[DFT (LDA)] 5-layer stack of BN in Ab Bc Cb Bc Ca stacking, sites labeled bottom to top, uppercase for anions and lowercase for cations (remark: not checked against measurements): ΔV (electrostatic potential averaged over atomic sites, layer 2 − layer 1, counted from the bottom) = 161.2 mV, ΔV (electrostatic potential averaged over atomic sites, layer 3 − layer 2, counted from the bottom) = 4.4 mV, ΔV (electrostatic potential averaged over atomic sites, layer 4 − layer 3, counted from the bottom) = 2.8 mV, ΔV (electrostatic potential averaged over atomic sites, layer 5 − layer 4, counted from the bottom) = 128.8 mV
[DFT (LDA)] 5-layer stack of MoS2 in AbA BcB CaC AcA CbC stacking, sites labeled bottom to top, uppercase for anions and lowercase for cations (remark: not checked against measurements): ΔV (electrostatic potential averaged over atomic sites, layer 2 − layer 1, counted from the bottom) = -68.4 mV, ΔV (electrostatic potential averaged over atomic sites, layer 3 − layer 2, counted from the bottom) = -83.5 mV, ΔV (electrostatic potential averaged over atomic sites, layer 4 − layer 3, counted from the bottom) = -1.9 mV, ΔV (electrostatic potential averaged over atomic sites, layer 5 − layer 4, counted from the bottom) = -93.8 mV
[HSE06 on r2SCAN+rVV10 geometries] an 8-layer stack of H-MoTe2 in AbA BcB CaC AbA BcB CaC AbA BcB stacking, sites lettered from the bottom, anions in capitals (remark: not checked against measurements): ΔV (electrostatic potential averaged over atomic sites, layer 2 − layer 1, counted from the bottom) = -42.8 mV, ΔV (electrostatic potential averaged over atomic sites, layer 3 − layer 2, counted from the bottom) = -52.5 mV, ΔV (electrostatic potential averaged over atomic sites, layer 4 − layer 3, counted from the bottom) = -52.9 mV, ΔV (electrostatic potential averaged over atomic sites, layer 5 − layer 4, counted from the bottom) = -52.9 mV, ΔV (electrostatic potential averaged over atomic sites, layer 6 − layer 5, counted from the bottom) = -53.0 mV, ΔV (electrostatic potential averaged over atomic sites, layer 7 − layer 6, counted from the bottom) = -52.8 mV
[DFT (LDA)] AbA BcB AbA BcB AbA BcB polytype of 6-layer WSe2, sites labeled bottom to top, uppercase for anions and lowercase for cations (remark: not checked against measurements): ΔV (electrostatic potential averaged over atomic sites, layer 2 − layer 1, counted from the bottom) = -49.7 mV, ΔV (electrostatic potential averaged over atomic sites, layer 3 − layer 2, counted from the bottom) = 60.7 mV, ΔV (electrostatic potential averaged over atomic sites, layer 4 − layer 3, counted from the bottom) = -60.8 mV, ΔV (electrostatic potential averaged over atomic sites, layer 5 − layer 4, counted from the bottom) = 61.2 mV, ΔV (electrostatic potential averaged over atomic sites, layer 6 − layer 5, counted from the bottom) = -76.4 mV
[HSE06 on r2SCAN+rVV10 geometries] 3L-MoSe2 with the stacking sequence AbA CaC AcA, sites labeled bottom to top, uppercase for anions and lowercase for cations (remark: not checked against measurements): ΔV (electrostatic potential averaged over atomic sites, layer 2 − layer 1, counted from the bottom) = 53.3 mV, ΔV (electrostatic potential averaged over atomic sites, layer 3 − layer 2, counted from the bottom) = -7.1 mV
[rev-vdW-DF2 with spin-orbit coupling] 5-layer stack of WS2 in AbA BcB AbA BaB CbC stacking, sites labeled bottom to top, uppercase for anions and lowercase for cations (remark: not checked against measurements): ΔV (electrostatic potential averaged over atomic sites, layer 2 − layer 1, counted from the bottom) = -50.8 mV, ΔV (electrostatic potential averaged over atomic sites, layer 3 − layer 2, counted from the bottom) = 59.1 mV, ΔV (electrostatic potential averaged over atomic sites, layer 4 − layer 3, counted from the bottom) = 0.7 mV, ΔV (electrostatic potential averaged over atomic sites, layer 5 − layer 4, counted from the bottom) = 51.9 mV
[r2SCAN+rVV10] 5-layer stack of InSe in AbbA BccB AbbA BccB AbbA stacking, sites labeled bottom to top, uppercase for anions and lowercase for cations (remark: not checked against measurements): ΔV (electrostatic potential averaged over atomic sites, layer 2 − layer 1, counted from the bottom) = 12.1 mV, net electron transfer from layer 1 to the overlying layer 2 = 0.22 ×10¹² cm⁻², ΔV (electrostatic potential averaged over atomic sites, layer 3 − layer 2, counted from the bottom) = 3.8 mV, net electron transfer from layer 2 to the overlying layer 3 = -0.37 ×10¹² cm⁻², ΔV (electrostatic potential averaged over atomic sites, layer 4 − layer 3, counted from the bottom) = -3.8 mV, net electron transfer from layer 3 to the overlying layer 4 = 0.37 ×10¹² cm⁻²
[HSE06 on r2SCAN+rVV10 geometries] 3-layer stack of MoSi2N4 in AbBcBbA CaAbAaC AcCbCcA stacking, sites labeled bottom to top, uppercase for anions and lowercase for cations (remark: not checked against measurements): ΔV (electrostatic potential averaged over atomic sites, layer 2 − layer 1, counted from the bottom) = -117.0 mV, ΔV (electrostatic potential averaged over atomic sites, layer 3 − layer 2, counted from the bottom) = -5.2 mV
[DFT (LDA)] 3-layer stack of GaS in AbbA BaaB AbbA stacking, sites labeled bottom to top, uppercase for anions and lowercase for cations (remark: not checked against measurements): ΔV (electrostatic potential averaged over atomic sites, layer 2 − layer 1, counted from the bottom) = 6.1 mV, ΔV (electrostatic potential averaged over atomic sites, layer 3 − layer 2, counted from the bottom) = -6.1 mV
[DFT (LDA)] stack of α-In2Se3 (fourfold side up), α-In2Se3 (fourfold side down) and α-In2Se3 (fourfold side down) (bottom to top) in AcBbA BcCaB CaAbC stacking, sites labeled bottom to top, uppercase for anions and lowercase for cations (remark: not checked against measurements; rough, as the gap is nearly or fully closed): ΔV (electrostatic potential averaged over atomic sites, layer 2 − layer 1, counted from the bottom) = 144.6 mV, ΔV (electrostatic potential averaged over atomic sites, layer 3 − layer 2, counted from the bottom) = -898.2 mV
[rev-vdW-DF2 with spin-orbit coupling] stack of α-In2Se3-type Ga2Se3 (fourfold side down), α-In2Se3-type Ga2Se3 (fourfold side down) and α-In2Se3-type Ga2Se3 (fourfold side up) (bottom to top) in AbBcA BcCaB CbAaC stacking, sites labeled bottom to top, uppercase for anions and lowercase for cations (remark: not checked against measurements; rough, as the gap is nearly or fully closed): ΔV (electrostatic potential averaged over atomic sites, layer 2 − layer 1, counted from the bottom) = -868.9 mV, ΔV (electrostatic potential averaged over atomic sites, layer 3 − layer 2, counted from the bottom) = 74.3 mV